First-principles data

1. the aqueous cleavage of the Ge-O bond of Ge(OH)3-OGe(OH)3 (a cluster model of GeO2) by OH⁻, 3 further explicit waters, etchant at 1 mol/L, associative path: r2SCAN-D4/SMD//B3LYP-D4 (remark: this method missed its lab check) ΔGRC relative to isolated reactants (T = 25 °C) -36.7 kJ mol⁻¹, Gibbs energy of activation for TS1 measured from the separated reactants (Ge-O formation and H transfer, 25 °C) -22.2 kJ mol⁻¹, G_rel of the intermediate (adduct, 25 °C, separated reactants as reference) -43.0 kJ mol⁻¹, Gibbs free energy of TS2 (Ge–O bond cleavage) relative to the separated reactants at 25 °C -7.5 kJ mol⁻¹, ΔGPC relative to isolated reactants (T = 25 °C) -31.6 kJ mol⁻¹